First-principles data

MoO3-II (space group P21/m), Bi substitutional on Mo (Bi_{Mo}), 25% Bi substitution by r2SCAN+rVV10 (remark: doubtful: differences from other cells or methods may come from unequal k-meshes, smearings or other settings) => largest single-site spin moment (m_max) 0.880 μB